Computed values

crystal & symmetry & method & result \\
\hline
MnAl$_{5}$ & #189 & DFT-LDA & shear modulus (Hill average) 67.50 GPa; Young's modulus (Hill average) 171.9 GPa; elastic constant C11 223.3 GPa; elastic constant C12 101.8 GPa; elastic constant C13 63.23 GPa; elastic constant C33 234.5 GPa \\
YAlB & #63 & PET-OMat-S (machine-learned potential) & shear modulus (Hill average) 51.67 GPa; Young's modulus (Hill average) 127.7 GPa; Poisson's ratio (Hill average) 0.236; longitudinal speed of sound in a polycrystal 6.126 km/s; transverse speed of sound in a polycrystal 3.602 km/s; elastic Debye temperature 456.9 K \\
SbNO & I212121 & r2SCAN meta-GGA & shear modulus (Hill average) 11.32 GPa; Young's modulus (Hill average) 29.26 GPa; Poisson's ratio (Hill average) 0.293; longitudinal speed of sound in a polycrystal 3.024 km/s; transverse speed of sound in a polycrystal 1.637 km/s \\
V$_{2}$Ag$_{2}$C & #166 & PET-OMat-S (machine-learned potential) & shear modulus (Hill average) 51.81 GPa; Young's modulus (Hill average) 135.7 GPa; elastic constant C11 212.8 GPa; elastic constant C12 65.18 GPa; elastic constant C13 83.01 GPa; elastic constant C33 181.0 GPa \\